Simulation summary

formula; system; method; remark; stretched N–N distance of the dissociating bond in the transition state [Å]; ν_imag of the transition state (magnitude, slab frozen) [cm-1]; net charge on the adsorbate at the saddle point (Bader partitioning) [e]; zero-point energy correction to the forward activation energy [eV]
NHN* → NH* + N* on Mo(110); -; rev-vdW-DF2; -; 1.79; 582; -1.50; -0.06
(CH3)2NNH2* → N(CH3)2* + NH2* on Ir(111) precovered with 9.7 F atoms/nm²; 1.03 nm² cell; rev-vdW-DF2; the barrier may be too low, as DFT didn't follow the whole path; 2.54; 76; 0.25; -0.14
the reaction CH3N(CH3)NH* → N(CH3)2* + NH* on N-terminated ε-TaN(10-11); -; rev-vdW-DF2; -; 1.75; 566; -0.69; -0.08
CH2N(CH2)NH2(a) → CH2NCH2(a) + NH2(a) on the copper (111) surface; -; rev-vdW-DF2; -; 2.07; 317; -0.38; -0.18
the reaction (CH3)2NNH2* → N(CH3)2* + NH2* on Rh(111) precovered with 6.0 N per nm²; 1.01 nm² cell; rev-vdW-DF2; "the layer has a lower arrangement that the search missed; the layer rearranges into a higher form than its reference, and a lower one may exist"; 3.03; 117; -0.16; -0.19